Formula; Space group; System; Functional; Remark; Result
wurtzite GaN; P63mc; In on Ga's site next to interstitial H, charge +1, Cs symmetry, local vibrational mode: the highest of 6, mainly a stretch of N-H; r²SCAN; -; "harm. freq. 3270 cm-1; wavenumber ν̃ in the harmonic approximation for ²H on the defect's H site 2389 cm-1; harmonic vibrational frequency with one ¹⁴N atom 1.03 Å from the defect's H replaced by ¹⁵N 3263 cm-1"
tetragonal Nb4N3; I4/mmm; Cu_N, most favorable crystallographically distinct site; PBEsol on r2SCAN geometries; not checked against measurements; Cu impurity formation energy, referenced to bulk Cu and N2 5.92 eV